r2SCAN run on Sc₃In₇ (C2/m, no. 12) finished: stiffness coefficient c44 = 39.5 GPa, stiffness coefficient c55 = 30.1 GPa, stiffness coefficient c66 = 39.6 GPa, stiffness coefficient c15 = 1.5 GPa, stiffness coefficient c25 = -3.4 GPa, stiffness coefficient c35 = -1.5 GPa
r2SCAN run on Au3Sn2Si (C2/c) finished: Au 5d contribution to N(EF) in states per eV per Au atom = 0.090, Sn 5s contribution to N(EF) in states per eV per Sn atom = 0.060, Sn 5p contribution to N(EF) in states per eV per Sn atom = 0.48, Si 3p contribution to N(EF) in states per eV per Si atom = 0.43
r2SCAN run on Ti6IrAs2 (P-62m) finished: incompressibility = 145 GPa
r2SCAN+rVV10 run on Sr2Sn2Bi (Cmmm) finished: Drude plasma energy ħΩ_p = 3.56 eV, √⟨v_F²⟩ = 7.53 ×10⁵ m/s, product of resistivity and mean free path = 31.4 ×10⁻¹⁶ Ω m², lowest free-carrier plasma energy = 2.58 eV, largest principal plasma frequency = 4.18 eV, ρλ product along the best axis = 26.4 ×10⁻¹⁶ Ω m²
r2SCAN+rVV10 run on Rb₄PaNp₃S₈ (R-3m, no. 166) finished: 4p orbital population per Rb atom (occupied states) = 6.0, occupied Rb 4p band centre relative to EF = -12.61 eV, 6d orbital population per Pa atom (occupied states) = 2.4, 5f orbital population per Pa atom (occupied states) = 1.8, occupied Pa 5f band centre relative to EF = -1.37 eV, 6d orbital population per Np atom (occupied states) = 2.0
r2SCAN run on LiLa2HO3 (Immm) finished: 1s orbital population per H atom (occupied states) = 1.3, mean energy of the filled hydrogen 1s states measured from the valence band edge = -2.16 eV
r2SCAN + SOC run on Ag₆Si₂O₇ (P2₁, no. 4) finished: magnitude of the valence-band spin splitting = 0.00 meV, conduction-electron spin splitting = 0.00 meV
r2SCAN run on Mg₃Cu₂Al (Fd-3m, no. 227) finished: incompressibility = 73 GPa
r2SCAN+rVV10 run on K₃Sc₃ZrSe₈ (R-3m, no. 166) finished: hole effective mass mh* in the (001) plane = 0.38 m0, hole effective mass along c = 7.7 m0
r2SCAN run on Ti2MnCu (P4/mmm) finished: average atomic basin volume of titanium from Bader analysis = 11.2 Å³, average atomic basin volume of manganese from Bader analysis = 17.7 Å³, average atomic basin volume of copper from Bader analysis = 17.4 Å³
r2SCAN run on MnNiSi (P2₁/m, no. 11) finished: V/N = 12 Å^3/atom
r2SCAN run on WNi6Cu (P4/mmm) finished: color coordinate L* = 85, CIE 1976 a* coordinate = 1, yellowness (b*) = 0.00, CIELAB chroma = 1